Simulation summary

cubic Sc2O3 in Ia-3, Cu migration by the interstitial mechanism, path: the lowest for long-range travel, charge +2 | DFT (PBEsol) (remark: a rival form or path lies close; not checked against measurements) | migration volume ΔVm = ∂Em/∂P: 1.7 Å3
alpha-quartz GeO2, In_i diffusion, path: the lowest for long-range travel along one line, charge +3 | DFT (PBEsol) (remark: a rival form or path lies close; an unconfirmed saddle; not checked against measurements) | migration volume ΔVm = ∂Em/∂P: -2.0 Å3 | slope of migration energy vs. tensile biaxial strain in the (001) plane: 3 meV/% | minimum strain derivative of the migration barrier over orientations, uniaxial stress along [100] (tensile strain positive): -52 meV/% | upper limit over orientations of the slope of hopping barrier versus tensile strain, uniaxial loading along [100]: 32 meV/%
zinc-blende BN, Co_i diffusion, path: the lowest for long-range travel, charge +1 | DFT (PBEsol) (remark: a rival form or path lies close; not checked against measurements) | migration volume ΔVm = ∂Em/∂P: 1.2 Å3 | biaxial strain sensitivity of the activation energy for migration, (001) plane, tension positive, signed minimum over orientations: -64 meV/% | highest slope of migration energy vs. tensile biaxial strain in the (001) plane among hop orientations: -7 meV/% | minimum strain derivative of the migration barrier over orientations, uniaxial stress along [110] (tensile strain positive): -151 meV/% | upper limit over orientations of the slope of hopping barrier versus tensile strain, uniaxial loading along [110]: 143 meV/%